monoclinic Na3ScF6 (001) [P21/c], film 4.1 angstroms in thickness; DFT (PBEsol); specific surface energy 0.45 J m⁻²
orthorhombic Mn2SiGe3 [Amm2]; PBEsol+DMFT (remark: not the ground state); largest long-lived d-shell local moment in the paramagnetic state 1.104 Bohr magnetons; largest instantaneous d-electron local moment 2.124 Bohr magnetons; mass enhancement factor 3.306
kesterite Cu2ZnSnSe4 [I-4], P substituting for Sn, 1 in 4; DFT-LDA; calculated HOMO-LUMO gap 0.000 eV
LiReO3 [R3c], (11-20) surface, 5.1 Å film; HSE12; ionization energy 4.34 eV
orthorhombic RbHS (100) [Cmcm], film 9.8 angstroms in thickness; HSE06 hybrid DFT; geometric slab thickness excluding atomic radii 9.310 Å; smallest interatomic separation 1.337 Å
Sc4Si3Ge [Cm]; MACE-MPA-0 (machine-learned potential); G_Hill 69.95 GPa; VRH-averaged elastic modulus E 167.5 GPa; highest phonon frequency at q = 0 for the cell used in the calculation 333.8 cm-1; mixing enthalpy with respect to Cmcm ScSi and Cmcm ScGe 6.374 meV/atom; νH 0.197; polycrystalline longitudinal elastic wave velocity vl 6.972 km s⁻¹
trigonal CoAl6Si2 [P31m], neutral vacancy on the Al sublattice (VAl) (12-fold site), 27-atom simulation cell; r2SCAN meta-GGA; DOS within ~0.4 eV of EF 0.311 states/eV per atom
vacancy-ordered double perovskite Cs2TeBr6 [Fm-3m], (111) surface, 12.6 Å film; HSE06 hybrid DFT; calculated lowest direct bandgap 3.040 eV
BaMoFeP2 [I-4m2]; DFT (PBEsol); lowest Γ-point phonon frequency excluding acoustic modes (imaginary reported as negative) 88.61 cm-1
DyRu3B2 [P6/mmm]; r2SCAN meta-GGA; DOS within ~0.4 eV of EF 0.755 states/eV per atom; spin polarization around the Fermi energy -6.46 %; largest single-site spin moment (m_max) 4.992 Bohr magnetons
tetragonal CuInSn (101) [P42/mmc], film 10.9 angstroms in thickness; r2SCAN meta-GGA; DOS within ~0.2 eV of EF 0.366 states/eV per atom
orthorhombic Zr4TaNb3N8 [Amm2], neutral vacancy on the N sublattice (VN) (next to 1 Nb, 1 Ta and 4 Zr), pure-element reservoirs, 32-atom supercell; r2SCAN meta-GGA; E_f 3.30 eV
ZrCoGa [P-62m], (10-10) surface, 13.9 Å film; DFT (PBEsol); DOS within ~0.2 eV of EF 0.798 states/eV per atom
orthorhombic Ca3Cu2O5 (010) [Immm], film 5.7 angstroms in thickness; optPBE-vdW (remark: doubtful: it includes the strain energy of another functional's geometry); specific surface energy 1.24 J m⁻²
TlSe-type InGaSe2, Hg incorporated on the Ga sublattice (HgGa), 1 out of 8; r²SCAN+SOC; DOS within ~0.4 eV of EF 0.216 states/eV per atom
orthorhombic SrCo2Ga3 [Cmcm], Ni incorporated on the Co sublattice (NiCo), 1 out of 8; WC (remark: doubtful: it includes the strain energy of another functional's geometry); substitution energy -0.40 eV
FeIr4Rh3 [C2/m]; r2SCAN meta-GGA; magnetic moment per atom 0.49 μB/atom
trigonal NbSn3S7Se [P3m1], Ga incorporated on the Sn sublattice (GaSn) (site 3 of 3), 1 out of 9; r²SCAN+D3(BJ); DOS within ~0.4 eV of EF 0.375 states/eV per atom
tetragonal BaSr3Pd [I4mm]; r2SCAN meta-GGA; DOS within ~0.4 eV of EF 0.735 states/eV per atom
monoclinic PbSnSTe (010) [P21/m], film 8.6 angstroms in thickness; HSE06 hybrid DFT; ionization energy 4.86 eV
CsCl-type ScCo; r2SCAN meta-GGA (remark: doubtful: the moment doesn't fit the electron count, so bands are partly filled on this k-mesh); calculated HOMO-LUMO gap 0.000 eV
ilmenite-type LiNbO3 [R-3], Pd incorporated on the Li sublattice (PdLi), 1 out of 8; r²SCAN+rVV10; substitution energy 5.07 eV
rhombohedral Ca4RhAg3 (10-10) [R-3m], film 5.8 angstroms in thickness; r2SCAN meta-GGA; specific surface energy 0.72 J m⁻²
rhombohedral KIrS2 (11-20) [R3m], film 9.2 angstroms in thickness; HSE06 hybrid DFT; calculated lowest direct bandgap 1.271 eV